compound; symmetry; case; method; remark; result
hydroxyl-covered m-HfO2(-111) with terminal OH at 2.3/nm², bridging OH at 2.3/nm² and H2O at 2.3/nm²; -; "surface O atom (bonded to 2 H and Hf; donating an H bond to Cl; 0.2 Å above the adsorbate-free surface's top heavy atom; one of 2 alike) beside reacted SiCl4 (split into Cl3Si (on Hf and O) and Cl (with no bond to the surface)), at a coverage of 0.76/nm²"; HSE06 ΔSCF on r2SCAN+rVV10 geometries; "its lab check passed, but had no case like this; other products may be lower"; "core-level O 1s binding energy (from the vacuum level of the adsorbate-free surface, calibrated to one measured line) 537.88 eV; core-level O 1s binding-energy shift (relative to the substrate's own line) 3.15 eV"
2H-MoTe2 (P63/mmc) with Ru on 4.17% of the Mo sites (5.4×10²⁰ cm⁻³); -; bulk layered crystal, periodic array of neutral dopants, at the undoped r2SCAN+rVV10 lattice, site symmetry mm2, no spin-orbit coupling; TASK on r2SCAN+rVV10 geometries; "not checked against measurements; another form is close in energy, and other methods may prefer it"; "energy of the conduction valley at K relative to the band edge (undoped host) 0.027 eV; change on doping in the energy of the conduction valley at K relative to the band edge 0.006 eV; depth of the valence valley at K below the valence band edge (undoped host) 0.040 eV; change on doping in the depth of the valence valley at K below the valence band edge 0.001 eV"
titanium carbide; Fm-3m; Sb-for-Ti substitution, chemical potentials bounded by the elemental phases or spontaneous vacancy formation, competing compounds not considered; PBEsol on r2SCAN geometries; not checked against measurements; "solution energy (Ti-rich, Sb from bulk Sb) 5.76 eV; solution energy (C-rich, Sb from bulk Sb) 5.09 eV"
the gas-phase oxidative addition MoHCp(CO)2 + CH3OH → MoH2(CH3O)Cp(CO)2; -; -; transition-state theory with Eckart tunneling on ωB97M-V//ωB97X-D3(BJ); "this method missed its lab check on rates; may be far slower at low pressure"; "log10 of the rate constant in cm³ molecule⁻¹ s⁻¹ (100 °C, high-pressure limit) -17.4; log10 of the rate constant in cm³ molecule⁻¹ s⁻¹ (200 °C, high-pressure limit) -16.8; log10 of the rate constant in cm³ molecule⁻¹ s⁻¹ (300 °C, high-pressure limit) -16.4; log10 of the rate constant in cm³ molecule⁻¹ s⁻¹ (400 °C, high-pressure limit) -16.1"
the reaction CH3CH* → CH2CH* + H* on Al-terminated NiAl(100); -; -; rev-vdW-DF2; not checked against measurements; reaction energy (each species adsorbed separately) -0.12 eV
second intermediate in the aqueous cleavage of the Ge-Ge bond of Ge(OH)-Ge at a corner of a ten-atom cage cut from germanium and capped with H, as on a (111) face (a cluster model of germanium) by HF; -; "3 further explicit waters, etchant at 1 mol/L, associative path; at this point: with the bond broken and a new group on the center"; B3LYP-D4/C-PCM; -; "Ge-Ge distance (bond to the leaving group) 3.760 Å; Ge-F distance (new bond) 1.876 Å; angle between the new bond and the bond to the leaving group 168 degrees"
reaction MoO2(acac)2* → MoO2(CH3C(O)CHC(CH2)O)(acac)* + H* on Mo(321) precovered with 5.4 Si per nm²; -; 1.67 nm² cell, acac: acetylacetonate; r2SCAN+rVV10//rev-vdW-DF2; the same calculation in rev-vdW-DF2 missed its lab check on clean surfaces' barriers; "activation barrier from the adsorbed reactant 0.50 eV; energy of the transition state relative to the gas-phase reactant -4.00 eV"
W* on I-precovered, Si-terminated tetragonal WSi2(112) (4.8 I/nm²); -; surface cell area 1.24 nm²; optB88-vdW//rev-vdW-DF2; the same calculation in rev-vdW-DF2 missed its lab check on clean surfaces; "formation energy (against W(s)) 0.40 eV; change in adsorption energy from the clean surface (positive if weaker) -1.04 eV"
rhombohedral bismuth selenide; R-3m; Zr-for-Bi substitution; DD-RSH-CAM; "a further charge may be stable; this method missed its lab check"; "highest stable charge 1 e; lowest stable charge 0.00 e"
Si–O bond cleavage in SiF3-OAl(OH)2(H2O) (aluminum silicate cluster model) by HF in aqueous solution; -; explicit solvation by 3 further H2O, 1 mol dm⁻³ etchant, by an associative mechanism; ωB97M-V/C-PCM//B3LYP-D4; "this method missed its lab check; the change with temperature is unreliable; the metal has fewer neighbors than in many solids, so may react far more easily than its film; the metal may hold too few waters; forms with a further bridge, which can be much lower, were left out"; log10 of the Eyring rate per bond in s⁻¹ (80 °C, 1 mol/L of etchant) 6.6
pristine Co(0001); -; ordered monolayer of the alkyne C12H5F17 (R-C≡CH → RCC* + ½ H2, R = 1H,1H,2H,2H-perfluorodecyl), grafting density 2.72 molecules/nm², 1 per simulation cell; BEEF-vdW on rev-vdW-DF2 geometries; "this kind of calculation missed its lab check; such changes were mostly too negative"; change in work function on coating 0.48 eV
H interstitial near the nitrided SiO2/4H-SiC interface on the polar faces; -; 4.7 Å into the 4H-SiC from interface 2, the C face, (000-1), of 4H-SiC against nitrided SiO2, bonded to 1 C at charge +1, bonded to 4 Si at charge -1; HSE06; "one site in one model; its depth differs with its charge; this method missed its lab check"; effective correlation energy U (charge 0) -1.05 eV
chlorinated rutile TiO2(110), with 2.6 terminal Cl and 2.6 bridging Cl per nm²; -; intact adsorbed EtOH, coverage 0.87 per nm²; r2SCAN on r2SCAN+rVV10 geometries; -; shift of the vacuum level by the adsorbate (relative to the adsorbate-free surface) -0.62 eV
amorphous InGaZnO_x (In/Ga/Zn molar ratio 1/3/2); -; "Zn atom (bonded to 4 O; 3.73 Å from the defect) at interstitial H (charge +1; as a hydroxyl; nearest metals Ga at 2.4 Å, Ga at 2.5 Å, Ga at 2.5 Å, Zn at 2.6 Å and In at 3.1 Å)"; r2SCAN; "not checked against measurements; a learned potential made the glass; without the cell's charged background, about 0.2 eV higher per unit of positive charge; with the core hole its sign may differ"; "initial-state Zn 1s binding-energy shift (relative to its element's mean in the defect-free film) -0.23 eV; initial-state Zn 1s binding-energy shift (relative to the same atom without the defect) 0.14 eV"
ZB ZnO containing silicon dopants on 4.17% of cation sites and compensating cation vacancies at a site fraction of 4.17%; -; relaxed lattice parameters and positions (zero stress), one Zn44Si2O48 SQS, no configurational averaging; r2SCAN+rVV10; -; "effective coordination number of Si 3.9; mean bond length of Si 1.646 Å; effective coordination number of Zn 3.9; mean bond length of Zn 1.961 Å; effective coordination number of O 3.6; mean bond length of O 1.925 Å"
aqueous cleavage of the Si-O bond of Si(OSiH3)2(O⁻)-OSiH3 (a cluster model of SiO2 in an alkali) by HF; -; explicit solvation by 3 further H2O, 1 mol dm⁻³ etchant, by an associative mechanism; ωB97M-V/SMD//B3LYP-D4; this method missed its lab check; "Gibbs energy barrier at 25 °C (largest rise from the reactants or any minimum reached first) 50.2 kJ/mol; log10 of the Eyring rate per bond in s⁻¹ (25 °C, 1 mol/L of etchant) 4.0; log10 of the second-order Eyring rate constant per bond in L mol⁻¹ s⁻¹ (25 °C, dilute limit) 9.6"
one added water molecule (whole or as two hydroxyls) in amorphous In-Zn oxide (In:Zn = 2:1); -; at a site beside a void where it rests at charge 0 as two hydroxyls, with O bonded to In at 2.26 Å, In at 2.27 Å, In at 2.31 Å, and O bonded to Zn at 1.99 Å, In at 2.18 Å, Zn at 2.25 Å; HSE06; "a learned potential made the glass; not checked against measurements, and a related check on crystals missed; one site in one model"; energy as two hydroxyls less that as the whole molecule -0.92 eV
beta-gallium oxide; -; Be-for-Ga substitution, charge 0, spin 1/2, on the Ga site with 4 O at a mean 1.84 Å, about Cs symmetry, nucleus: Ga with 6 O at 1.92 to 2.09 Å, 2.09 Å from the atom with the most spin, mean of 2 alike; HSE06; the isotropic part lacks core polarization; "isotropic ⁶⁹Ga hyperfine coupling a -50.9 MHz; axial ⁶⁹Ga hyperfine coupling b (A∥ = a + 2b) -0.89 MHz"
pristine Al(111); -; "surface Al atom (bonded to 9 Al, and to Pt of the adsorbate; level with the adsorbate-free surface's top heavy atom) beside reacted Pt(MeCp)Me3 (split into C3H9Pt (on Al) and C6H7 (on Al)), at a coverage of 0.91/nm²"; r2SCAN+rVV10; other products may be lower; "shortest bond length Al-Al 2.76 Å; longest bond length Al-Al 3.00 Å; bond length Al-Pt (to the adsorbate) 2.52 Å"
rutile GeO2; P42/mnm; Pt on Ge's site, in its lowest form at each charge; DD-r2SCAN; "the supercell may bias an open shell's anisotropy; not checked against measurements"; "lowest principal value of the elastic dipole (positive if it expands the crystal) (charge +1, Fermi level at the valence band top) 5.0 eV; middle principal value of the elastic dipole (positive if it expands the crystal) (charge +1, Fermi level at the valence band top) 6.8 eV; highest principal value of the elastic dipole (positive if it expands the crystal) (charge +1, Fermi level at the valence band top) 14.8 eV"
HfZrO4; Pc; N on O's site next to Sc on Hf's site, polar orthorhombic phase, Hf and Zr in alternate (001) planes, charge 0, at a 3-fold site of O, C1 symmetry, local vibrational mode: the only one, mainly a stretch of O-N; r2SCAN; "its lab check passed, but had no case like this; may lie within the host's longitudinal optical band"; harmonic wavenumber 800 cm-1
amorphous In-Zn oxide (In:Zn = 1:5); -; "O atom (neighbours In at 2.01 Å (which has 4 O), Zn at 2.01 Å (4 O), Zn at 2.12 Å (4 O), Zn at 2.27 Å (4 O); 2.29 Å from the defect) at an O vacancy (charge 0; the missing O was bonded to 1 In and 3 Zn; nearest metals Zn at 1.7 Å, Zn at 1.9 Å, Zn at 2.0 Å, In at 2.6 Å and Zn at 3.1 Å), 1 eV broadening, energy scale calibrated to ZnO's measured peak"; r2SCAN with a full core hole; "not checked against measurements; a learned potential made the glass; it may ionize in a larger cell"; "peak cross-section of the O K-edge absorption (1st of 4 peaks) 0.51 Mb; peak cross-section of the O K-edge absorption (2nd of 4 peaks) 0.90 Mb; peak cross-section of the O K-edge absorption (3rd of 4 peaks) 0.68 Mb; peak cross-section of the O K-edge absorption (4th of 4 peaks) 0.67 Mb"
C; Fd-3m; Cl on C's site, net spin 2 μB at charge -1 and 1 μB at charge -2; DD-r2SCAN; such values missed their lab check; "relaxation energy (charge -1, from the geometry of charge -2) 0.18 eV; Huang Rhys factor (charge -1, from the geometry of charge -2) 2.4; effective phonon energy (charge -1, along the -1/-2 configuration coordinate) 74 meV; relaxation energy (charge -2, from the geometry of charge -1) 0.19 eV; Huang Rhys factor (charge -2, from the geometry of charge -1) 2.5; effective phonon energy (charge -2, along the -1/-2 configuration coordinate) 77 meV"
V_N near the Al0.25Ga0.75N/GaN(0001) interface, with the Al0.25Ga0.75N pseudomorphic; -; 3.5 Å into the Al0.25Ga0.75N from interface 1, the Ga face, (0001), of GaN against Al0.25Ga0.75N, total charge +1, reaction: the N vacancy + H2 → 2 H on its cations; r2SCAN + harmonic transition-state theory; "one path at one site in one model; the H2 is bound to the site; only H's modes are counted; no tunnelling; not checked against measurements"; "kinetic isotope effect on the reverse rate, hydrogen over deuterium (at 125 °C) 1.7; kinetic isotope effect on the reverse rate, hydrogen over deuterium (at 400 °C) 1.5"